At the r2SCAN meta-GGA level, CoMnAs (P-62m, hexagonal) shows a first-neighbor distance r(Co–As) of 2.35 Å and a first-neighbor distance r(Mn–As) of 2.58 Å. According to r2SCAN meta-GGA, Ga$_2$In$_2$Sr$_3$ (C2/m, monoclinic) has a Ga–Ga nearest-neighbor distance of 2.51 Å, a first-neighbor distance r(In–Ga) of 2.79 Å and a first-neighbor distance r(Sr–Ga) of 3.32 Å. At the r2SCAN meta-GGA level, Sc$_5$NSe$_4$ (I4/m, tetragonal) shows a first-neighbor distance r(Sc–N) of 2.21 Å and a first-neighbor distance r(Sc–Se) of 2.69 Å. At the r2SCAN meta-GGA level, Sn$_7$NiY$_3$ (Amm2, orthorhombic) shows a first-neighbor distance r(Ni–Sn) of 2.45 Å, a Sn–Sn nearest-neighbor distance of 2.92 Å and a first-neighbor distance r(Y–Sn) of 3.17 Å. According to r2SCAN meta-GGA, Al$_6$NbTi (P4/mmm, tetragonal) has an Al–Al nearest-neighbor distance of 2.70 Å, a first-neighbor distance r(Nb–Al) of 2.70 Å and a first-neighbor distance r(Ti–Al) of 2.70 Å. According to r2SCAN meta-GGA, In$_2$CoHf$_6$ (P-62m, hexagonal) has a first-neighbor distance r(Hf–Co) of 2.55 Å and a first-neighbor distance r(Hf–In) of 3.00 Å. At the r2SCAN meta-GGA level, Al$_2$ZnCuPt$_4$ (R-3m, rhombohedral) shows a first-neighbor distance r(Pt–Al) of 2.61 Å, a first-neighbor distance r(Pt–Zn) of 2.61 Å and a first-neighbor distance r(Pt–Cu) of 2.64 Å. According to r2SCAN meta-GGA, La7Pt5Ag (Cmcm) has a first-neighbor distance r(La–Pt) of 2.87 Å and a first-neighbor distance r(La–Ag) of 3.19 Å. At the r2SCAN meta-GGA level, GaPdHf$_2$ (Amm2, orthorhombic) shows a first-neighbor distance r(Pd–Ga) of 2.65 Å and a first-neighbor distance r(Hf–Ga) of 2.80 Å. According to r2SCAN meta-GGA, Ag2CuSnS4 (I-4) has a first-neighbor distance r(Cu–S) of 2.27 Å, a first-neighbor distance r(Sn–S) of 2.43 Å and a first-neighbor distance r(Ag–S) of 2.52 Å. According to r2SCAN meta-GGA, CaNb2O6 (Pbam) has a first-neighbor distance r(Nb–O) of 1.84 Å and a first-neighbor distance r(Ca–O) of 2.44 Å. According to r2SCAN meta-GGA, Ga$_3$La$_2$Ge (P-6m2, hexagonal) has a Ga–Ga nearest-neighbor distance of 2.47 Å, a first-neighbor distance r(Ga–Ge) of 2.47 Å and a first-neighbor distance r(La–Ga) of 3.32 Å. At the r2SCAN meta-GGA level, Zn$_3$Ba (R-3m, rhombohedral) shows a Zn–Zn nearest-neighbor distance of 2.56 Å and a first-neighbor distance r(Ba–Zn) of 3.40 Å. According to r2SCAN meta-GGA, TiNb5Rh6 (Immm) has a first-neighbor distance r(Ti–Rh) of 2.59 Å, a first-neighbor distance r(Nb–Rh) of 2.63 Å and a Nb–Nb nearest-neighbor distance of 2.75 Å. At the r2SCAN meta-GGA level, Sc$_2$O$_2$S (scandium oxysulfide) (P-3m1, trigonal) shows a first-neighbor distance r(Sc–O) of 2.11 Å and a first-neighbor distance r(Sc–S) of 2.72 Å. According to r2SCAN meta-GGA, Pd$_{13}$B$_2$ (P-1, triclinic) has a first-neighbor distance r(Pd–B) of 2.02 Å and a Pd–Pd nearest-neighbor distance of 2.75 Å. At the r2SCAN meta-GGA level, AuSr$_3$Ba (Pm-3m, cubic) shows a first-neighbor distance r(Sr–Au) of 3.13 Å and a first-neighbor distance r(Ba–Sr) of 4.42 Å. At the r2SCAN meta-GGA level, AlCuY (P-62m, hexagonal) shows a first-neighbor distance r(Cu–Al) of 2.59 Å and a first-neighbor distance r(Y–Cu) of 2.91 Å. According to r2SCAN+rVV10, C$_8$H$_6$S$_2$ (P2$_1$/c, monoclinic) has a first-neighbor distance r(C–H) of 1.08 Å, a C–C nearest-neighbor distance of 1.37 Å and a first-neighbor distance r(C–S) of 1.71 Å. According to r2SCAN meta-GGA, V$_4$GdEu$_3$O$_{16}$ (C222, orthorhombic) has a first-neighbor distance r(V–O) of 1.71 Å, a first-neighbor distance r(Gd–O) of 2.35 Å and a first-neighbor distance r(Eu–O) of 2.36 Å. At the r2SCAN meta-GGA level, InTaO$_4$ (indium tantalate) (Pbcn, orthorhombic) shows a first-neighbor distance r(Ta–O) of 1.91 Å and a first-neighbor distance r(In–O) of 2.11 Å. According to r2SCAN+U+rVV10, Co$_2$Fr$_3$Br$_8$ (R-3m, rhombohedral) has a first-neighbor distance r(Co–Br) of 2.37 Å and a first-neighbor distance r(Fr–Br) of 3.62 Å. According to r2SCAN+U, MgNi$_2$Se$_2$O$_6$Cl$_2$ (C2/m, monoclinic) has a first-neighbor distance r(Se–O) of 1.70 Å, a first-neighbor distance r(Mg–O) of 2.01 Å, a first-neighbor distance r(Ni–O) of 2.05 Å and a first-neighbor distance r(Ni–Cl) of 2.38 Å. According to r2SCAN+rVV10, Cs$_6$TeBr$_4$ (Cmcm, orthorhombic) has a first-neighbor distance r(Cs–Br) of 3.49 Å and a first-neighbor distance r(Cs–Te) of 3.67 Å.